[HSE06+rVV10 on r2SCAN+rVV10 geometries] one Ta atom on free-standing pristine monolayer 1H-WSe₂, at 6% biaxial tension, adsorbed state, 81-atom supercell of the sheet (remark: the spin state depends on the k-mesh): E_HOMO vs. vacuum level on the side with the atom = -4.73 eV, E_LUMO − E_vac (atom side) = -4.37 eV
[HSE06+rVV10 on r2SCAN+rVV10 geometries] one Ca atom on free-standing monolayer 1T-PtS2 with one S vacancy in the upper face, where it lands from above, in a periodic sheet of 47 atoms: E_HOMO vs. vacuum level on the side with the atom = -5.54 eV, E_LUMO − E_vac (atom side) = -4.31 eV
[HSE06+rVV10 on r2SCAN+rVV10 geometries] single Au atom on suspended 1H-MoS₂ monolayer with a nearest opposite-face pair of S vacancies at 6% biaxial tension, adsorbed state, 79-atom supercell of the sheet: E_HOMO vs. vacuum level on the side with the atom = -6.01 eV, E_LUMO − E_vac (atom side) = -5.24 eV
[r2SCAN+rVV10] free-standing monolayer h-BN with a Stone-Wales defect and one adsorbed Zr atom, deposited from above, final relaxed position, 72 atoms in the periodic sheet (remark: the atom heals the defect): E_HOMO vs. vacuum level on the side with the atom = -3.49 eV, E_LUMO − E_vac (atom side) = -2.54 eV
[r2SCAN+rVV10] single Ca atom on free-standing ML 1H-WSe₂ with an in-plane Se divacancy, both vacancies in the top face at adjacent sites, deposited from above, final relaxed position, 79 atoms in the periodic sheet: E_HOMO vs. vacuum level on the side with the atom = -4.31 eV, E_LUMO − E_vac (atom side) = -3.82 eV
[r2SCAN+rVV10] free-standing monolayer h-BN with a Stone-Wales defect and one adsorbed Ca atom, deposited from above, final relaxed position, 72 atoms in the periodic sheet (remark: the atom heals the defect): E_HOMO vs. vacuum level on the side with the atom = -3.30 eV, E_LUMO − E_vac (atom side) = -2.45 eV